DFT results

Crystal & Symmetry & Functional & Average volume per atom [Å^3/atom] \\
\hline
Ca$_4$Mg$_3$In & R-3m & r²SCAN & 30.2 \\
YNi$_2$Ge$_2$ & I4/mmm & r2SCAN+rVV10 & 15.7 \\